{"compound": "tetragonal CdPb₂S₂Se", "space_group": "No. 139", "system": "P substitutional on S (P_S), x_P = 5.56%", "method": "r²SCAN", "a-axis lattice constant [Å]": 4.170, "length of lattice vector c [Å]": 17.53, "avg. dopant–NN distance (6 neighbors) [Å]": 2.879, "per-atom volume change ΔV/V0 [%]": -0.560}
{"compound": "tetragonal Mo₅Ta₄", "space_group": "No. 139", "method": "r2SCAN+SOC", "formation energy [eV atom⁻¹]": -0.12}
{"compound": "zircon gadolinium vanadate", "system": "Er substitutional on Gd (Er_Gd), 1 out of 6", "method": "B1WC", "theoretical energy separation between the highest filled and lowest empty states [eV]": 2.818, "total magnetization of the cell [μ_B]": 38, "maximum spin magnetic moment on a single atom [μ_B]": 6.830}
{"compound": "monoclinic Sc₆Se₂S₃", "space_group": "No. 12", "system": "P substitutional on S (P_S) (site 2 of 2), 1 out of 9", "method": "HSE", "N(E) within ~0.4 eV of EF [states/eV per atom]": 0.387}
{"compound": "tetragonal MoV₂Nb(1 1 0)", "space_group": "No. 123", "system": "d_slab = 6.5 Å", "method": "HSE", "N(E) within ~0.2 eV of EF [states/eV per atom]": 1.003}
{"compound": "Ca6VO8", "space_group": "Fm-3m", "system": "Na substituting for Ca, 1 in 12", "method": "r²SCAN", "spin polarisation of the electronic states near the Fermi level [%]": 98.30, "total magnetization of the cell [μ_B]": 1.001, "maximum spin magnetic moment on a single atom [μ_B]": 0.522}
{"compound": "SnHgSe2", "space_group": "R3m", "method": "rev-vdW-DF2", "mean atomic volume [Å³ per atom]": 30.7}
{"compound": "monoclinic InAg₄Au(1 0 0)", "space_group": "No. 12", "system": "d_slab = 8.7 Å", "method": "GGA-PBEsol", "γ_surf [J m⁻²]": 1.05}